{"compound": "MoO2Cl2 adsorbed on fluorinated wurtzite ZnO(0001), with 5.6 bridging F per nm²", "system": "coverage 0.92 per nm², intact", "method": "r2SCAN+rVV10", "remark": "not checked against measurements; the slab has an unscreened polarization field; a bond of the surface opens", "binding energy to the surface (negative if bound) [eV]": -2.19}
{"compound": "HI(ads) on θ-CuAl₂(001) (Al-term., 19.2 H/nm² preadsorbed)", "system": "supercell area of 1.46 nm²", "method": "optB88-vdW//rev-vdW-DF2", "remark": "the same calculation in rev-vdW-DF2 missed its lab check on clean surfaces; the surface itself rearranges", "ΔE_ads (negative for stable adsorption) [eV]": -0.27}
{"compound": "SiMe3Cl adsorbed on amorphous Si3N4 with 4.3 F and 4.3 NH per nm²", "system": "adsorbed without dissociation, 0.86/nm²", "method": "ωB97M-V//r2SCAN+rVV10", "remark": "not checked against measurements; one small patch, and a learned potential made the glass; the surface is metastable, as it has a lower form", "binding energy to the surface (negative if bound) [eV]": -0.71}
{"compound": "iPrOH adsorbed on bare Si0.5Ge0.5(100), with buckled dimers (p(2×2))", "system": "adsorbed without dissociation, 0.82/nm²", "method": "HSE06-D3//r2SCAN+rVV10", "remark": "the same calculation in r2SCAN+rVV10 missed its lab check; one random arrangement of the alloy", "binding energy to the surface (negative if bound) [eV]": -1.36}
{"compound": "H2 adsorbed on Rh(111) precovered with 2.5 Me-amd per nm²", "system": "1.57 nm² cell, Me-amd: N,N'-dimethylacetamidinate", "method": "rev-vdW-DF2", "remark": "this method missed its lab check on clean surfaces; it may split as it lands", "ΔE_ads (negative for stable adsorption) [eV]": -0.35}
{"compound": "hydroxylated β-Ga₂O₃(010) (5.8 terminal + 5.8 bridging OH per nm²) with adsorbed Si₂H₆", "system": "adsorbed without dissociation, 0.73/nm²", "method": "RPBE-D3//r2SCAN+rVV10", "remark": "not checked against measurements", "binding energy to the surface (negative if bound) [eV]": -0.41}
{"compound": "CH₃C(CH₂)CH₃_ad on the Si termination of tetragonal WSi₂(112) already bearing N adatoms at an areal density of 7.2 nm⁻²", "system": "supercell area of 1.24 nm²", "method": "optB88-vdW//rev-vdW-DF2", "remark": "the same calculation in rev-vdW-DF2 missed its lab check on clean surfaces; the surface itself rearranges", "ΔE_ads (negative for stable adsorption) [eV]": -1.33, "change in adsorption energy relative to the clean surface (positive = weaker binding) [eV]": -0.07}
{"compound": "CoCp(CO)2 adsorbed on α-cristobalite SiO2(101) with 4.9 Si-CH3 per nm²", "system": "adsorbed without dissociation, 0.61/nm²", "method": "rev-vdW-DF2//r2SCAN+rVV10", "remark": "not checked against measurements", "binding energy to the surface (negative if bound) [eV]": -0.41}
{"compound": "HI adsorbate on D0₂₃-type ZrAl₃(110), Al termination", "method": "RPBE//rev-vdW-DF2", "remark": "the same calculation in rev-vdW-DF2 missed its lab check; some starts fell apart, so it may be short-lived", "ΔE_ads (negative for stable adsorption) [eV]": -0.03}
{"compound": "HCHO on Ru(0001) precovered with 1.3 ethylbenzene molecules per nm²", "system": "1.59 nm² cell, PhEt: ethylbenzene", "method": "rev-vdW-DF2", "remark": "this method missed its lab check on clean surfaces", "ΔE_ads (negative for stable adsorption) [eV]": -1.49}
{"compound": "Mo(CO)₆ on a single free h-BN sheet", "system": "adsorbed without dissociation, 0.74/nm²", "method": "ωB97M-V//r2SCAN+rVV10", "remark": "not checked against measurements", "binding energy to the surface (negative if bound) [eV]": -0.43}
{"compound": "CO adsorbed on Ru/Si-terminated CsCl-type RuSi(110) precovered with 6.2 CO per nm²", "system": "supercell area of 0.97 nm²", "method": "r2SCAN+rVV10//rev-vdW-DF2", "remark": "the same calculation in rev-vdW-DF2 missed its lab check on clean surfaces", "ΔE_ads (negative for stable adsorption) [eV]": -1.54, "change in adsorption energy relative to the clean surface (positive = weaker binding) [eV]": 0.33}
{"compound": "Al-precovered Ir(111) (11.6 Al per nm²) with adsorbed IrCl(CO)₃", "system": "supercell area of 1.03 nm²", "method": "r2SCAN+rVV10//rev-vdW-DF2", "remark": "the same calculation in rev-vdW-DF2 missed its lab check on clean surfaces; the surface itself rearranges; an adsorbed state may be short-lived; it may split as it lands; the search may have missed a lower arrangement of the layer", "ΔE_ads (negative for stable adsorption) [eV]": -2.32, "change in adsorption energy relative to the clean surface (positive = weaker binding) [eV]": 1.63}
{"compound": "CH₂NH adsorbed on Al/Cu-terminated η2-CuAl (001) (b < c < a axis convention)", "method": "optB88-vdW//rev-vdW-DF2", "remark": "the same calculation in rev-vdW-DF2 missed its lab check", "ΔE_ads (negative for stable adsorption) [eV]": -2.29, "formation energy referenced to gas-phase CH₄, NH₃ and H₂ [eV]": 0.05}
{"compound": "HfCp(NMe2)3 adsorbed on bare θ-TaN(0001), ending in Ta", "system": "adsorbed without dissociation, 1.12/nm²", "method": "r2SCAN+rVV10", "remark": "this method missed its lab check; partly dissociated, with a bond stretched by over 18%; the surface is metastable, as it has a lower form", "binding energy to the surface (negative if bound) [eV]": -4.57}
{"compound": "CH₃CHCHC(CH₃)O* on Al/Ru-terminated RuAl(110)", "method": "optB88-vdW//rev-vdW-DF2", "remark": "the same calculation in rev-vdW-DF2 missed its lab check", "ΔE_ads (negative for stable adsorption) [eV]": -2.39, "formation energy referenced to gas-phase CH₄, H₂O and H₂ [eV]": 2.92}
{"compound": "SiH2Cl2 adsorbed on hydroxylated MgO(111), with 13.1 bridging OH per nm²", "system": "coverage 1.09 per nm², intact", "method": "RPBE-D3//r2SCAN+rVV10", "remark": "not checked against measurements; at best metastable, as a reacted form is lower in r2SCAN+rVV10; a bond of the surface opens", "binding energy to the surface (negative if bound) [eV]": -1.00}
{"compound": "SiCl₄ adsorbed on the mixed cobalt/silicon-terminated (100) face of CoSi already covered with 3.4 PF₃ species per square nanometer", "system": "supercell area of 1.17 nm²", "method": "optB88-vdW//rev-vdW-DF2", "remark": "the same calculation in rev-vdW-DF2 missed its lab check on clean surfaces", "ΔE_ads (negative for stable adsorption) [eV]": -0.86, "change in adsorption energy relative to the clean surface (positive = weaker binding) [eV]": -0.14}
{"compound": "CH3 adsorbed on Si-terminated NbSi2(10-12) precovered with 15.6 Si per nm²", "system": "1.53 nm² cell", "method": "rev-vdW-DF2", "remark": "this method missed its lab check on clean surfaces; the surface itself rearranges; the layer rearranges into a lower form than its reference; an adsorbed state may be short-lived; the layer has a lower arrangement that the search missed; the layer is metastable", "ΔE_ads (negative for stable adsorption) [eV]": -2.87, "change in adsorption energy relative to the clean surface (positive = weaker binding) [eV]": -0.32}
{"compound": "atomic N adsorbed on a free monolayer of MoSe₂", "system": "coverage of 0.66 nm⁻²", "method": "ωB97M-V//r2SCAN+rVV10", "remark": "not checked against measurements; at best metastable, as a reacted form is lower in r2SCAN+rVV10", "binding energy to the surface (negative if bound) [eV]": -1.61, "energy of adsorption from half an isolated N₂ molecule [eV]": 3.40}
{"compound": "AlEt3 adsorbed on fluorinated rutile TiO2(110), with 5.2 terminal F and 5.2 bridging F per nm²", "system": "adsorbed without dissociation, 0.87/nm²", "method": "r2SCAN+rVV10", "remark": "not checked against measurements; the gap nearly closes, so it's sensitive to the cell and method; depends on the slab's thickness; counts from the monomer, though the vapour can be largely dimers; the surface is metastable, as it has a lower form; at best metastable, as a reacted form is lower in r2SCAN+rVV10", "binding energy to the surface (negative if bound) [eV]": -0.76}
{"compound": "atomic F adsorbed on Si-terminated Mo3Si(110) precovered with 14.8 Si per nm²", "system": "1.35 nm² cell", "method": "r2SCAN+rVV10//rev-vdW-DF2", "remark": "the same calculation in rev-vdW-DF2 missed its lab check on clean surfaces; the surface itself rearranges; the layer rearranges into a higher form than its reference, and a lower one may exist; an adsorbed state may be short-lived; the layer has a lower arrangement that the search missed", "ΔE_ads (negative for stable adsorption) [eV]": -4.98, "change in adsorption energy relative to the clean surface (positive = weaker binding) [eV]": -0.06}
{"compound": "PH3 adsorbed on chlorinated α-Al2O3(0001), with 5.1 terminal Cl and 5.1 bridging OH per nm²", "system": "coverage 0.73 per nm², intact", "method": "RPBE-D3//r2SCAN+rVV10", "remark": "not checked against measurements", "binding energy to the surface (negative if bound) [eV]": -0.33}
{"compound": "GeH4 adsorbed on fluorinated rutile SnO2(110), with 4.7 terminal F and 4.7 bridging F per nm²", "system": "coverage 0.78 per nm², intact", "method": "ωB97M-V//r2SCAN+rVV10", "remark": "not checked against measurements; depends on the slab's thickness; at best metastable, as a reacted form is lower in r2SCAN+rVV10", "binding energy to the surface (negative if bound) [eV]": -0.23}